First-principles data

| Compound | Space group | Case | Method | Remark | Result |
|---|---|---|---|---|---|
| tetragonal Rb₂TeBr₄I₂ | I4/m | neutral Te on the I site (TeI), 36-atom cell | r2SCAN meta-GGA | - | cell spin magnetic moment 1 Bohr magnetons; maximum spin magnetic moment on a single atom 0.546 Bohr magnetons |
| tetragonal LiCuAl₂Se₄ | I4̄2m | neutral Li vacancy (VLi), 32-atom cell | HSE06 hybrid DFT | doubtful | cell spin magnetic moment 1 Bohr magnetons |
| orthorhombic potassium bisulfide | Cmcm | Sb at the S position (SbS), 1 in 8 | BEEF-vdW | - | cell spin magnetic moment 1 Bohr magnetons; maximum spin magnetic moment on a single atom 0.309 Bohr magnetons |
| rock-salt CaO | Fm-3m | Sc substituting for Ca, 1 in 16 | DD-r²SCANH | doubtful | cell spin magnetic moment 0.250 Bohr magnetons; maximum spin magnetic moment on a single atom 0.105 Bohr magnetons |
| scheelite-type strontium molybdate(VI) | - | Zn at the Mo position (ZnMo), 1 in 8 | DFT (PBEsol) | - | cell spin magnetic moment 4 Bohr magnetons; maximum spin magnetic moment on a single atom 0.740 Bohr magnetons |
| 4H-stannic sulfide | - | B at the Sn position (BSn), 1 in 8 | DFT-LDA | - | cell spin magnetic moment 1 Bohr magnetons; maximum spin magnetic moment on a single atom 0.178 Bohr magnetons |
| orthorhombic K₂Li₂ZrTe₄ | C222 | Sc at the Zr position (ScZr), 1 in 4 | DFT (PBEsol) | doubtful | cell spin magnetic moment 0.221 Bohr magnetons; maximum spin magnetic moment on a single atom 0.025 Bohr magnetons |
| reidite (zirconium(IV) silicate) | - | As at the O position (AsO), 1 in 16 | WC | - | cell spin magnetic moment 1 Bohr magnetons; maximum spin magnetic moment on a single atom 0.451 Bohr magnetons |
| cubic aluminium antimonide | F4̄3m | Na at the Al position (NaAl), 1 in 16 | DFT (PBEsol) | doubtful: the moment doesn't fit the electron count, so bands are partly filled on this k-mesh | cell spin magnetic moment 0.888 Bohr magnetons; maximum spin magnetic moment on a single atom 0.059 Bohr magnetons |
| Zn8S3Te5 | Pm | neutral Zn vacancy (site 8 of 8), 32-atom cell | r2SCAN meta-GGA | doubtful: the moment doesn't fit the electron count, so bands are partly filled on this k-mesh | cell spin magnetic moment 0.563 Bohr magnetons; maximum spin magnetic moment on a single atom 0.163 Bohr magnetons |
| orthorhombic Sr₃PbTe₄ | Pmmm | neutral Pb vacancy (VPb), 32-atom cell | r²SCAN+rVV10 | doubtful | cell spin magnetic moment 0.358 Bohr magnetons; maximum spin magnetic moment on a single atom 0.227 Bohr magnetons |
| orthorhombic Ga₃BP₄ | Amm2 | neutral P self-interstitial (Pᵢ), 32-atom cell | DD-PBE0 | doubtful | cell spin magnetic moment 0.250 Bohr magnetons; maximum spin magnetic moment on a single atom 0.044 Bohr magnetons |
| trigonal Cd₅ZnS₂Se₄ | P31m | neutral S on the Cd site (SCd) (next to 1 S and 3 Se), 36-atom cell | PBEsol+SOC | - | cell spin magnetic moment 1.995 Bohr magnetons; maximum spin magnetic moment on a single atom 0.539 Bohr magnetons; maximum magnitude of the site-projected orbital moment 0.004 Bohr magnetons |
| trigonal Sc₂H₂ClBr₃ | P3m1 | neutral H vacancy (VH) (site 2 of 2), 32-atom cell | r²SCAN+D3(BJ) | - | cell spin magnetic moment 1 Bohr magnetons; maximum spin magnetic moment on a single atom 0.150 Bohr magnetons |
| trigonal Cd₈S₃Se₅ | P3m1 | As at the Se position (AsSe) (site 2 of 5), 1 in 15 | r²SCAN+rVV10 | doubtful: the moment doesn't fit the electron count, so bands are partly filled on this k-mesh | cell spin magnetic moment 0.556 Bohr magnetons; maximum spin magnetic moment on a single atom 0.180 Bohr magnetons |
| trigonal MnNiSe₂O₈ | P3̄m1 | neutral Mn on the Se site (MnSe), 36-atom cell | DFT (PBEsol) | not the ground state; doubtful: the moment doesn't fit the electron count, so bands are partly filled on this k-mesh | cell spin magnetic moment 21.52 Bohr magnetons; maximum spin magnetic moment on a single atom 4.259 Bohr magnetons |
| CaCl2 | Pbcn | Na substituting for Ca, 1 in 8 | DFT (PBEsol) | - | cell spin magnetic moment 0.925 Bohr magnetons; maximum spin magnetic moment on a single atom 0.103 Bohr magnetons |
| rhombohedral Te₄O₉ | R3̄ | Hf at the Te position (HfTe) (6-fold site), 1 in 16 | DFT-LDA | - | cell spin magnetic moment 1.937 Bohr magnetons; maximum spin magnetic moment on a single atom 0.091 Bohr magnetons |
| monoclinic ScAlTa₂O₈ | P2/m | neutral O vacancy (VO) (next to 2 Sc and 1 Ta), 24-atom cell | DFT (PBEsol) | doubtful | cell spin magnetic moment 0.386 Bohr magnetons; maximum spin magnetic moment on a single atom 0.043 Bohr magnetons |
| murdochite-type Mg₆MnO₈ | - | Na at the Mg position (NaMg), 4.17% Na | r2SCAN meta-GGA | - | cell spin magnetic moment 11 Bohr magnetons; maximum spin magnetic moment on a single atom 2.665 Bohr magnetons |
| In4P3As | I212121 | neutral As vacancy, 32-atom cell | HSE06 hybrid DFT | doubtful | cell spin magnetic moment 0.250 Bohr magnetons; maximum spin magnetic moment on a single atom 0.043 Bohr magnetons |
| Hf3ZrS5Se3 | P3m1 | neutral S vacancy (site 5 of 5), 36-atom cell | DFT (PBEsol) | - | cell spin magnetic moment 0.000 Bohr magnetons; maximum spin magnetic moment on a single atom 0.000 Bohr magnetons |
| rhombohedral SrB₂MnO₆ | R3̄ | neutral Sr vacancy (VSr), 40-atom cell | r2SCAN meta-GGA | - | cell spin magnetic moment 10 Bohr magnetons; maximum spin magnetic moment on a single atom 2.728 Bohr magnetons |
| RbCrSnSe4 | Pm | Bi substituting for Sn, 1 in 4 | r²SCAN+rVV10 | - | cell spin magnetic moment 11 Bohr magnetons; maximum spin magnetic moment on a single atom 2.991 Bohr magnetons |
| monoclinic In₅Ga₂P₄As₃ | Cm | O at the P position (OP) (site 3 of 4), 1 in 12 | r²SCAN+rVV10 | doubtful: the moment doesn't fit the electron count, so bands are partly filled on this k-mesh | cell spin magnetic moment 0.839 Bohr magnetons; maximum spin magnetic moment on a single atom 0.048 Bohr magnetons |
| orthorhombic Ga₃Al₂N₅ | Imm2 | Cd at the Ga position (CdGa) (site 1 of 2), 1 in 15 | r2SCAN meta-GGA | - | cell spin magnetic moment 1 Bohr magnetons; maximum spin magnetic moment on a single atom 0.263 Bohr magnetons |
| wurtzite GaP | P63mc | Pd substituting for Ga, 1 in 18 | DFT (PBEsol) | doubtful | cell spin magnetic moment 0.257 Bohr magnetons; maximum spin magnetic moment on a single atom 0.054 Bohr magnetons |
| orthorhombic Mg₂PdO₄ | Cmmm | Ir at the Pd position (IrPd), 1 in 4 | r²SCAN+rVV10 | - | cell spin magnetic moment 1 Bohr magnetons; maximum spin magnetic moment on a single atom 0.571 Bohr magnetons |
| MnAuO3 | P21/m | neutral H interstitial, 30-atom cell | vdW-DF-cx | not the ground state; doubtful: the moment doesn't fit the electron count, so bands are partly filled on this k-mesh | cell spin magnetic moment 23.69 Bohr magnetons; maximum spin magnetic moment on a single atom 3.736 Bohr magnetons |
| RuIrCo | I4mm | In substituting for Ru, 1 in 9 | r2SCAN meta-GGA | doubtful | cell spin magnetic moment 19.34 Bohr magnetons |
| monoclinic Ba₂WO₃F₄ | Cc | Br at the O position (BrO) (site 3 of 3), 1 in 12 | r²SCAN+D3(BJ) | - | cell spin magnetic moment 1 Bohr magnetons; maximum spin magnetic moment on a single atom 0.327 Bohr magnetons |
| kyanite (Al₂SiO₅) | - | W at the Al position (WAl) (site 1 of 4), 1 in 8 | LAK | - | cell spin magnetic moment 3 Bohr magnetons; maximum spin magnetic moment on a single atom 2.319 Bohr magnetons |